First-principles data

According to r2SCAN on HSE06 geometries, the Ga$_\text{In}$–N$_\text{O}$ complex in bixbyite indium oxide in Ia$\bar{3}$, No. 206 (charge +3, spin 1, on the In site with 6 O at a mean 2.19 Å, about C1 symmetry, nucleus: In with 5 O at 2.08 to 2.17 Å, 2.9 Å from the atom with the most spin) (remark: the ground state is unsure) has a ¹¹⁵In nuclear quadrupole coupling constant of 301 MHz and a spin density integrated over the atom's Voronoi cell of 0.009 electrons.